[SCAN+rVV10] AlV3 (space group Fm-3m), neutral vanadium vacancy (next to 8 V), periodic cell with 32 atoms (remark: doubtful: the average over energy may be far from the value at the Fermi level itself, and can even change the other way): density of states within about 0.4 eV of the Fermi energy = 0.960 states/eV per atom
[PBEsol+DMFT] Cl4MnRb2 (space group I4/mmm), O-for-Cl substitution (next to 1 Mn), 1/16 substitution: max. long-lived d moment (PM state) = 4.860 Bohr magnetons, largest unscreened (instantaneous) d-shell local moment = 4.873 Bohr magnetons
[DFT-HSE06] sinoite (N2OSi2), Au-for-Si substitution, 1/16 substitution: energy of substitution = 11.01 eV
[DFT-r2SCAN] Cd2HgS3 (space group Cmc21), (010) surface, 10.8 Å film: surface energy = 0.34 J m⁻²
[DFT-PBEsol] FeMnNi4Pd2 (space group Pmm2): density of states within about 0.4 eV of the Fermi energy = 0.885 states/eV per atom, spin polarisation near the Fermi level = -22.49 %, largest single-site spin moment (m_max) = 3.366 Bohr magnetons
[r2SCAN+SOC] K2PRb(110) slab (space group Fm-3m), 8.4 Å thick: surface energy = 0.35 J m⁻²
[PET-OMat-S (machine-learned potential)] Al2CTa3 (space group P4_132), Ga-for-Al substitution, 1/8 substitution: energy of substitution = 0.16 eV
[TM] BaGaPt(001) slab (space group P2_13), 10.2 Å thick: calculated energy band gap = 0.00 eV
[DFT (LDA)] PbSn3Te4 (space group Cmmm): average volume per atom = 30.6 Å3/atom
[DFT-r2SCAN] Cs3RbS2 (space group P-4m2), O substituting for S, 1 in 16: energy of substitution = 0.89 eV
[DFT-r2SCAN] Cd4SSeTe2 (space group I-4): polycrystalline transverse sound velocity = 1.664 km/s, elastic Debye temperature θD = 177.6 K
[DFT-PBEsol] Ag3Au12Pd (space group P4/mmm), neutral Ag vacancy (site 1 of 2), periodic cell with 32 atoms: density of states within about 0.4 eV of the Fermi energy = 0.322 states/eV per atom